Computed values

1. ordered CuIn<sub>0.5</sub>Al<sub>0.5</sub>O<sub>2</sub> (space group Pmma), Pb substitutional on Cu (Pb<sub>Cu</sub>) (site 1 of 2), 1/8 substitution: PET-MAD-S 1.6 (machine-learned potential) substitution energy E<sub>sub</sub> 0.99 eV
2. Pt<sub>7</sub>Rh<sub>3</sub> (space group C2/m), (100) facet, 13.7 Å thick film: GGA-PBEsol surface energy σ 2.49 J/m^2